Calculated properties

## rutile SnO2 [No. 136], complex of a tantalum dopant on a tin site and a zinc dopant on a tin site (Ta(Sn)–Zn(Sn)), charge +1, spin 1, about C1 symmetry, nucleus: Sn with 6 O at 2.01 to 2.15 Å, 2.15 Å from the atom with the most spin, mean of 2 alike
r2SCAN on HSE06 geometries results
integrated spin magnetization in the atom's Voronoi volume: -0.007 electrons

## monoclinic ZrO2, complex of a magnesium dopant on a zirconium site and an yttrium dopant on a zirconium site (Mg(Zr)–Y(Zr)), charge 0, spin 1/2, about C1 symmetry, nucleus: Y with 7 O at 2.17 to 2.40 Å, part of the defect, 3.23 Å from the atom with the most spin
r2SCAN on HSE06 geometries results
integrated spin magnetization in the atom's Voronoi volume: 0.003 electrons